r2SCAN+rVV10 run on Zr2TaRh(110) (P4/mmm), 9.3 Å thick layer finished: DOS within ~0.2 eV of EF = 0.872 states/eV per atom